First-principles data

r2SCAN on HSE06 geometries run on AlN, O_N defect, charge 0, spin 1/2, about Cs symmetry, nucleus: Al with 3 N at 1.86 to 1.87 Å and 1 O at 1.87 Å, 3.2 Å from the atom with the most spin (remark: this charge is never the stable one; the isotropic part lacks core polarization) finished: a_iso(²⁷Al) = 19.1 MHz, axial part b of the aluminum-27 hyperfine interaction (A∥ = A_iso + 2b) = 1.41 MHz